Task: estimate the MACE-MPA-0 (machine-learned potential) result for orthorhombic V2HfTa2C5 (Imm2).
Answer: lowest Γ-point phonon frequency excluding acoustic modes (imaginary reported as negative) 101.8 cm⁻¹

Q: What does PBEsol give for the (010) surface of HfTiSi2 (P21/m) (3.7 Å film)?
A: The surface formation energy is 2.1 J/m2.

Task: estimate the PBEsol result for S at the N position (S_N) (site 6 of 8) in monoclinic GeSi2N4 (Pm) (1/16 substitution).
Answer: net magnetic moment of the simulation cell (spin only) 0.996 μ_B and maximum local spin moment 0.206 μ_B

Task: estimate the PBE result for Hf2SiGe3N8 (Cm) (remark: doubtful).
Answer: harmonic mean of the directional hole effective masses 0.839 m₀

Task: estimate the PET-MAD-S 1.6 (machine-learned potential) result for trigonal Si4Ge2CSn (P3m1).
Answer: shear modulus (VRH average) 42.84 GPa, E_Hill 109.9 GPa, stiffness matrix element C11 126.3 GPa, stiffness matrix element C12 55.58 GPa, stiffness matrix element C13 51.82 GPa and stiffness matrix element C33 201.1 GPa

Q: What does PBEsol give for orthorhombic Mg3Se2S(010) (Cmc21) (film thickness 10.8 Å)?
A: The CBM depth below vacuum is 3.5 eV.

Task: estimate the r2SCAN result for tetragonal Ba2TeSe (P4/mmm).
Answer: V/N 41 Å^3/atom

Q: What does rSCAN give for a neutral Sb vacancy (site 1 of 4) in Sb4Se3Te3 (P1) (30-atom cell, from the pure elements) (remark: doubtful: it includes the strain energy of another functional's geometry)?
A: The energy of formation is 1.1 eV.